{"compound": "rhombohedral ordered Sn0.1Ge0.2Si0.7", "space_group": "R3m", "system": "biaxially strained by +2.25% in the (0001) plane", "method": "DFT (PBE)", "strain perpendicular to the (0001) plane [%]": -0.823}
{"compound": "trigonal Ti2Pt3Se10", "space_group": "P-3m1", "system": "biaxially strained by +1.2% in the (0001) plane", "method": "PBE+D3(BJ)", "strain perpendicular to the (0001) plane [%]": -1.299}
{"compound": "W3MoS8", "space_group": "P-6m2", "system": "-1.5% biaxial strain in the (0001) plane", "method": "PBE+D3(BJ)", "strain perpendicular to the (0001) plane [%]": 0.505}
{"compound": "trigonal ordered In0.125Ga0.625Al0.25Se", "space_group": "P3m1", "system": "biaxially strained by +3% in the (0001) plane", "method": "PBE+D3(BJ)", "strain perpendicular to the (0001) plane [%]": -1.934}
{"compound": "rhombohedral ordered FeGe0.25Si0.75", "space_group": "R3", "system": "biaxially strained by -2% in the (0001) plane", "method": "DFT (PBEsol)", "strain perpendicular to the (0001) plane [%]": 1.340}
{"compound": "hexagonal Ru6Ge2Si", "space_group": "P-6", "system": "biaxially strained by -0.5% in the (0001) plane", "method": "DFT (PBEsol)", "strain perpendicular to the (0001) plane [%]": 0.477}
{"compound": "trigonal K2BaMgP2O8", "space_group": "P-3m1", "system": "biaxially strained by -0.5% in the (0001) plane", "method": "DFT (r2SCAN)", "strain perpendicular to the (0001) plane [%]": 0.192}
{"compound": "trigonal Na2SO", "space_group": "P31m", "system": "biaxially strained by +2% in the (0001) plane", "method": "DFT (PBE)", "strain perpendicular to the (0001) plane [%]": -0.852}
{"compound": "Nb2WMo2", "space_group": "R-3m", "system": "-1% biaxial strain in the (0001) plane", "method": "DFT (r2SCAN)", "strain perpendicular to the (0001) plane [%]": 1.290}
{"compound": "hexagonal TaNb2N3", "space_group": "P-6m2", "system": "biaxially strained by +1.5% in the (0001) plane", "method": "DFT (r2SCAN)", "strain perpendicular to the (0001) plane [%]": -0.495}
{"compound": "hexagonal MoZrSe4", "space_group": "P-6m2", "system": "biaxially strained by +1% in the (0001) plane", "method": "rev-vdW-DF2", "strain perpendicular to the (0001) plane [%]": -0.474}
{"compound": "trigonal CuGaS2", "space_group": "P3m1", "system": "biaxially strained by -3% in the (0001) plane", "method": "DFT (PBE)", "strain perpendicular to the (0001) plane [%]": 1.804}
{"compound": "trigonal SnSi5C6", "space_group": "P3m1", "system": "biaxially strained by -1.5% in the (0001) plane", "method": "DFT (PBE)", "strain perpendicular to the (0001) plane [%]": 0.348}
{"compound": "wurtzite MgTe", "space_group": "P63mc", "system": "biaxially strained by +0.5% in the (0001) plane", "method": "DFT (PBE)", "strain perpendicular to the (0001) plane [%]": -0.415}
{"compound": "trigonal LiGaSSe", "space_group": "P3m1", "system": "biaxially strained by -1% in the (0001) plane", "method": "PBE+D3(BJ)", "strain perpendicular to the (0001) plane [%]": 0.445}
{"compound": "trigonal ordered MoS0.5Te1.5", "space_group": "P3m1", "system": "biaxially strained by +1% in the (0001) plane", "method": "rev-vdW-DF2", "strain perpendicular to the (0001) plane [%]": -0.484}
{"compound": "hexagonal LuSi2", "space_group": "P6/mmm", "system": "biaxially strained by +0.5% in the (0001) plane", "method": "DFT (PBE)", "strain perpendicular to the (0001) plane [%]": -0.437}
{"compound": "YScO3", "space_group": "P63/mmc", "system": "+1.5% biaxial strain in the (0001) plane", "method": "DFT (PBE)", "strain perpendicular to the (0001) plane [%]": -1.431}
{"compound": "rhombohedral InAlPBi", "space_group": "R3m", "system": "biaxially strained by -3% in the (0001) plane", "method": "DFT (PBEsol)", "strain perpendicular to the (0001) plane [%]": 1.847}
{"compound": "hexagonal MgMn6Sn6", "space_group": "P6/mmm", "system": "biaxially strained by -1% in the (0001) plane", "method": "DFT (PBEsol)", "strain perpendicular to the (0001) plane [%]": 0.502}
{"compound": "rhombohedral ordered ZnSn0.5Ge0.5O3", "space_group": "R3", "system": "biaxially strained by -1.2% in the (0001) plane", "method": "DFT-LDA", "strain perpendicular to the (0001) plane [%]": 1.094}
{"compound": "ZrSnTe4", "space_group": "P3m1", "system": "+0.8% biaxial strain in the (0001) plane", "method": "PBE+D3(BJ)", "strain perpendicular to the (0001) plane [%]": -0.643}
{"compound": "Co2Pd", "space_group": "P-3m1", "system": "+0.75% biaxial strain in the (0001) plane", "method": "DFT-LDA", "strain perpendicular to the (0001) plane [%]": -0.495}
{"compound": "trigonal Ge11C", "space_group": "P3m1", "system": "biaxially strained by +0.8% in the (0001) plane", "method": "DFT (r2SCAN)", "strain perpendicular to the (0001) plane [%]": -0.289}
{"compound": "trigonal MoSeTe", "space_group": "P-3m1", "system": "biaxially strained by +1% in the (0001) plane", "method": "PBE+D3(BJ)", "strain perpendicular to the (0001) plane [%]": -0.420}
{"compound": "rhombohedral ordered Ta0.5Nb0.5C", "space_group": "R-3m", "system": "biaxially strained by +2.25% in the (0001) plane", "method": "DFT-LDA", "strain perpendicular to the (0001) plane [%]": -1.660}
{"compound": "alpha-MoTe2", "system": "biaxially strained by -2% in the (0001) plane", "method": "rev-vdW-DF2", "strain perpendicular to the (0001) plane [%]": 1.075}
{"compound": "NaMg14V", "space_group": "P-6m2", "system": "+1.6% biaxial strain in the (0001) plane", "method": "DFT (PBEsol)", "strain perpendicular to the (0001) plane [%]": -0.787}
{"compound": "rhombohedral ordered LiTa0.5Nb0.5O3", "space_group": "R3", "system": "biaxially strained by +2% in the (0001) plane", "method": "DFT (PBE)", "strain perpendicular to the (0001) plane [%]": -1.059}
{"compound": "rhombohedral ordered Sn0.25Si0.25Ge0.5", "space_group": "R3m", "system": "biaxially strained by +1% in the (0001) plane", "method": "DFT (PBE)", "strain perpendicular to the (0001) plane [%]": -0.395}
{"compound": "HfMoCN", "space_group": "P3m1", "system": "-3% biaxial strain in the (0001) plane", "method": "DFT (PBEsol)", "strain perpendicular to the (0001) plane [%]": 1.071}
{"compound": "wurtzite BeTe", "system": "biaxially strained by +1.5% in the (0001) plane", "method": "DFT (PBE)", "strain perpendicular to the (0001) plane [%]": -0.460}